First-principles data

At the LAK level, TaW2C2 (P63/mmc) (remark: doubtful: it includes the strain energy of another functional's geometry) shows an enthalpy of formation of 0.06 eV/atom. According to PET-OMat-S (machine-learned potential), Al2Ga3In2N7 (R3m, no. 160) has a stiffness matrix element C44 of 74.63 GPa, an isotropic Poisson ratio (VRH) of 0.259, an empirically estimated Vickers hardness of 13.30 GPa, an aggregate compressional wave velocity V_P of 6.982 km/s, a polycrystalline transverse sound velocity of 3.982 km/s and a Debye temperature from elastic constants of 566.0 K. According to PET-OMat-S (machine-learned potential), Ga4Ni3CoIr4Fe2Hf2 (Fmm2, no. 42) has an enthalpy of formation of -0.46 eV/atom. At the HSE06 hybrid DFT level, Na2CdSiSe4 (I-42m) shows a calculated E_gap of 2.10 eV. According to PET-OMAD-S (machine-learned potential), Li2Ba2AsBi (Amm2, no. 38) has a V/N of 29.4 Å3/atom. According to HSE06+BSE, BAsH5Br (Cmc21, no. 36) has a median of the energy distribution of optical transitions of 7.530 eV. At the GGA-PBEsol level, LaCsS2 (R-3m, no. 166) shows a minimum optical phonon frequency ω_min at the Γ point (imaginary modes negative) of 56.39 cm-1, a mean electronic dielectric constant ε_∞ of 4.967, a directionally averaged long-wavelength refractive index of 2.229 and a refractive index difference n_e − n_o of -0.190. According to GGA-PBEsol, Li2AgCl (Cmcm) has a calculated E_gap of 0.00 eV. At the GGA-PBEsol level, Ru6TiScB (I-4m2, no. 119) shows a D(E) averaged from about 0.4 eV below to about 0.4 eV above E_F of 1.199 states/eV per atom. At the HSE12s level, Ga2In (I4/mmm, no. 139) ((001) biaxial strain, ε = +1%) (remark: doubtful: the k-mesh, or the interpolation on it, may be too coarse) shows a V/N of 21.6 Å3/atom. According to PET-OMat-S (machine-learned potential), AlFe3Ti2 (P4/mmm, no. 123) has a modulus of rigidity (Hill average) of 94.78 GPa, a polycrystalline Young's modulus (Hill) of 239.8 GPa, a stiffness matrix element C11 of 316.7 GPa, a stiffness matrix element C12 of 94.88 GPa, a stiffness matrix element C13 of 94.38 GPa and a stiffness matrix element C33 of 331.6 GPa. According to r2SCAN meta-GGA, Mg5Zn (Pmma) has a V/N of 21.0 Å3/atom. At the MACE-MPA-0 (machine-learned potential) level, Rh4Cr (I4/m, no. 87) shows a minimum optical phonon frequency ω_min at the Γ point (imaginary modes negative) of 132.6 cm-1. At the GGA-PBEsol level, Sn2Ru3Nb2 (R3m, no. 160) ([1-100], [11-20] shear strain component = +2.25%) shows a total energy per atom referenced to zero strain of 2.341 meV/atom and a shearing stress (τ) of 1.963 GPa. According to AM05, ordered PbS0.2Te0.8 (R-3m, no. 166) has a calculated direct gap E_g,dir of 0.614 eV. At the r2SCAN meta-GGA level, MgSn2Pb2Te5 (R3m, no. 160) shows a calculated direct gap E_g,dir of 0.705 eV.